Computed values

With r²SCAN, we obtain for the (100) surface of TiPdAu2 [Pmmn] (9.4 Å film) a work function Φ of 4.8 eV.
With r2SCAN+rVV10, we obtain for a neutral H interstitial in RuNi6Zn [P4/mmm] (32-atom cell, from the pure elements) (remark: doubtful: it includes the strain energy of another functional's geometry) a formation energy E_f of -0.1 eV.
Calculations on Ga incorporated on the Si sublattice in CuSiY [P4/nmm, tetragonal] (on 1 of 8 sublattice sites) with LDA (remark: doubtful: it includes the strain energy of another functional's geometry) yield an energy of substitution of 0.5 eV.
With WC, we obtain for S incorporated on the O sublattice in La5OSi3 [Fmmm, orthorhombic] (on 1 of 4 sublattice sites) (remark: doubtful: the cells may differ in a second way, such as a distortion that only some of them made, so their differences needn't come from the stated change) a DOS within ~0.4 eV of E_F of 0.821 states/eV per atom.
With HSE12, we obtain for the (010) surface of La3Ni4Si2 [C2/m] (8.0 Å film) (remark: doubtful: it includes the strain energy of another functional's geometry) a surface formation energy of 1.4 J/m2.
With HSE06, we obtain for the (010) surface of Pd3Au2Al [Cmmm] (6.2 Å film) a calculated band gap E_g of 0.0 eV.
Calculations on Hf substituting for Sc (next to 2 Cu and 10 Ga) in Sc3Cu2Ga9 [C2/m] (1 in 6) with vdW-DF2 yield a DOS within ~0.4 eV of E_F of 0.347 states/eV per atom.
With HSE06, we obtain for AuInPd5Sb [Amm2, orthorhombic] a DOS within ~0.4 eV of E_F of 0.330 states/eV per atom and an enthalpy of mixing ΔH_mix from the P-6m2 end members Pd6InSb and Au6InSb of -19.75 meV atom⁻¹.
With r2SCANh+SOC, we obtain for Te substituting for Se (next to 2 Cu and 3 Sc) in ScCuSe2 [P2/m] (1 in 16) a calculated largest energy gap near the Fermi level of 0.873 eV and a calculated HOMO-LUMO energy gap ΔE_HL of 0.873 eV.
With TASK, we obtain for ordered K0.25Na0.75HS [P1, triclinic] an average electron effective mass of 0.65 m_0.
Calculations on HfTi3Cr2Ir2 [I4mm] with r²SCAN yield an average volume per atom of 15 Å3/atom.
Calculations on Co2Ge2Ni2Pd2Si [Pm, monoclinic] with SOGGA yield an E_f of -0.4 eV atom⁻¹.
Calculations on Cl incorporated on the S sublattice in STeW [F-43m, cubic] (on 1 of 16 sublattice sites) with vdW-DF2 (remark: doubtful: the cells may differ in a second way, such as a distortion that only some of them made, so their differences needn't come from the stated change) yield a DOS within ~0.4 eV of E_F of 0.656 states/eV per atom.
With HSE06, we obtain for Al5Hf3HgNb6 [Cmmm, orthorhombic] (close dopant pair) a DOS within ~0.4 eV of E_F of 0.557 states/eV per atom.
With LDA, we obtain for the (001) CoRh surface [P2/m, monoclinic] (18.9 Å thick layer) (remark: doubtful: it includes the strain energy of another functional's geometry) a surface formation energy of 2.8 J/m2.
Calculations on the (11-20) AgTe6Ti3 surface [R-3, rhombohedral] (9.8 Å thick layer) with GAM (remark: doubtful: it includes the strain energy of another functional's geometry) yield a surface formation energy of 0.1 J/m2.
With r2SCAN+rVV10, we obtain for the (11-20) CuF6Ni surface [R-3, rhombohedral] (9.7 Å thick layer) (remark: doubtful: it includes the strain energy of another functional's geometry) a surface formation energy of 1.0 J/m2.
Calculations on ordered Cd0.6Zn0.4Se0.2S0.8 [Cm, monoclinic] with PBEsol yield a direction-averaged hole mass m_h (harmonic mean) of 0.326 m_0.
With optPBE-vdW, we obtain for the (001) SbSrY surface [I4/mmm, tetragonal] (8.6 Å thick layer) a DOS within ~0.2 eV of E_F of 1.163 states/eV per atom.
With PBEsol, we obtain for BiInTe2 [Cm, monoclinic] a calculated band gap E_g of 0.0 eV.
With WC, we obtain for AlCo3 [P-6m2, hexagonal] a calculated band gap E_g of 0.0 eV.
With HSE06, we obtain for NbRhAs [Pnma] an E_f of -0.8 eV atom⁻¹.
With LDA, we obtain for the (11-20) surface of MgCdZnSe3 [P3m1] (10.4 Å film) (remark: doubtful: it includes the strain energy of another functional's geometry) a surface formation energy of 0.5 J/m2.
With rev-vdW-DF2, we obtain for PtTeCl2 [P-1] a calculated band gap E_g of 1.1 eV.